Formula & Space group & Case & Functional & Remark & Isotropic ²⁹Si hyperfine coupling a [MHz] & Axial ²⁹Si hyperfine coupling b (A∥ = a + 2b) [MHz] \\
\hline
4H-SiC & P6$_3$mc, No. 186 & (Ga$_{Si}$ + Mg$_{Si}$) complex, 4H polytype, charge -1, spin 1, on the hexagonal site of Si and the quasi-cubic site of Si, about C1 symmetry, nucleus: Si with 4 C at 1.85 to 1.89 Å, 5.02 Å from the atom with the most spin & DD-PBE0 on HSE06 geometries & the ground state is unsure; the isotropic part lacks core polarization & 12.4 & 0.18 \\
diamond cubic Si & Fd-3m & Be on Si's site, charge -1, spin 1/2, about Cs symmetry, nucleus: Si with 4 Si at 2.36 to 2.37 Å, 2.36 Å from the atom with the most spin, mean of 2 alike & DD-PBE0 on HSE06 geometries & probably depends on the cell's size; the isotropic part lacks core polarization & -0.61 & -2.57 \\